First-principles data

Within rev-vdW-DF2, the band of the C-H stretch of CH bonded to two C and O (one mode per cell) at the reacting site after the step O-HfCl3* + iPrOH → O-HfCl2(OiPr)* + HCl (earlier: HfCl4 binds at O-H and loses Cl as HCl) on α-cristobalite SiO2(101) surface with 4.9 single silanol groups per nm² (simulation cell of 1.6 nm²) (remark: the product may have lower forms) is found to have an average bond length for the stretching mode of 1.107 Å.